| Compound | Space group | Functional | Calculated E_g [eV] |
|---|---|---|---|
| CuS2O8 | No. 12 | HSE06 | 0.70 |
| thiospinel Rh2CoS4 | - | GW (G0W0@r2SCAN) | 0.60 |